DFT results

oxidative addition (OA) saddle point of the gas-phase reaction MoCl4 + CH3OH → MoH(CH3O)Cl4, singlet pathway; ωB97X-D3(BJ); modulus of the imaginary frequency ω‡: 1089 cm⁻¹; Hirshfeld group charge Q of the atoms originating from the first reactant: 0.09 e
CoSi2(110) slab with Co/Si termination and a CH3C adsorbate layer, periodic surface cell of 1.21 square nanometres; RPBE//rev-vdW-DF2 (remark: not checked against measurements; the surface itself rearranges; a forced packing, past saturation); average formation energy per adsorbate with respect to CH4 and H2 gases, 10.7 adsorbates/nm²: 3.48 eV
dissociative electron attachment to gas-phase GeFBr yielding F⁻ and GeBr; r2SCAN-D4//ωB97X-D3(BJ) (remark: not checked against measurements); Eth (thermochemical, 0 K): 2.10 eV
inner-sphere complexation of [BiCl(H2O)7]²⁺ with Cl⁻ in water to give [BiCl2(H2O)6]⁺ and H2O; r2SCAN-D4/SMD//B3LYP-D4 with no outer waters (remark: the same calculation in ωB97M-V/SMD missed its lab check; the method's mean absolute error on like measurements is 8.8 log units); log K for binding at 25 °C: 9.5
HfF4(100) with one added HfF4 unit, ligand transfer F* + SiCl2(CH3)2 → Cl* + SiFCl(CH3)2, which hands Cl to the added Hf atom (originally bonded to 6 F), 1.52 nm² cell; r2SCAN+rVV10; Cl-Hf separation at the saddle point (bond formed in the reaction): 2.51 Å; Si-F separation at the saddle point (bond formed in the reaction): 1.97 Å; r(Si-Cl) at the TS, bond broken: 2.44 Å; r(F-Hf) at the TS, bond broken: 2.03 Å; lower bound for the TS imaginary mode (magnitude): 115 cm⁻¹
elementary step CH3CH2CH2* → CH3CHCH2* + H* on Si-terminated MoSi2(10-11) (hexagonal phase); rev-vdW-DF2 (remark: the surface itself rearranges; the barrier may be too low, as DFT didn't follow the whole path); breaking C-H bond distance at the TS: 1.77 Å; imaginary frequency of the transition state (magnitude, rigid slab): 688 cm⁻¹; net charge on the adsorbate at the saddle point (Bader partitioning): -1.05 e; ΔZPE‡ (forward): -0.18 eV
hexagonal Ru [P63/mmc], open step along [1-100] on the (0001) surface, vicinal (1 1 -2 11), 7.4 Å terraces, step height 1 ML, no reconstruction, avg. of 2 alternating steps; RPBE on rescaled PBEsol geometries (remark: the same calculation in r2SCAN+rVV10 missed its lab check); formation energy per step-edge period: 1011 meV; step energy per unit length: 214.1 meV/Å
oxidation of the Si–Ge bond in the SiGe cluster model Si(OH)3-GeH3 by H2O2 in aqueous solution, 1 M etchant, +3 explicit H2O, multi-step oxidation; PBE0-D3(BJ)/SMD//B3LYP-D4 (remark: this method missed its lab check; the change with temperature is unreliable; ωB97M-V's barriers for Ge and SiGe are far above those from measured etch rates); log10 of the pseudo-first-order Eyring rate constant per bond in s⁻¹ at 80 °C and 1 mol/L etchant: -0.5
amorphous indium gallium oxide with an atomic In:Ga ratio of 1:5, O atom (bonded to 1 In and 2 Ga at 1.85 to 2.10 Å), quenched, defect-free, sample ID 2; HSE06 on r2SCAN geometries (remark: such values missed their lab check; a learned potential made the glass); ¹⁷O QCC (C_Q): 4.93 MHz
gas-phase protolysis Ru(EtCp)(dmpd) + CH3OH → Ru(CH3O)(dmpd) + EtCpH, EtCpH: 1-ethylcyclopentadiene, dmpd: 2,4-dimethylpentadienyl; ωB97X-D3(BJ); r_Ru–O (new bond in product 1): 1.87 Å; Ru-O Mayer BO (bond formed, product 1): 0.77; Hirshfeld partial charge on the Ru atom of the first product: 0.42 e; length of the new hydrogen–carbon bond in the second reaction product: 1.11 Å; Mayer bond index for the H-C bond formed in the second product: 0.92
the aqueous cleavage of the Si-O bond of Si(CH(CH3)2)(OH)2-OSiH3 (a cluster model of a low-k film or a silane's monolayer) by HF, 3 further explicit waters, etchant at 1 mol/L, associative path; ωB97M-V/C-PCM//B3LYP-D4 (remark: this method missed its lab check); ΔG‡ at 25 °C (maximum rise in G from the reactants or any prior minimum): 73.5 kJ/mol; log10 of the pseudo-first-order Eyring rate constant per bond in s⁻¹ at 25 °C and 1 mol/L etchant: -0.1
gas-phase dissociative electron attachment e⁻ + BeMe → Be + CH3⁻; ωB97M-V//ωB97X-D3(BJ) (remark: not checked against measurements); Eth (thermochemical, 0 K): 2.05 eV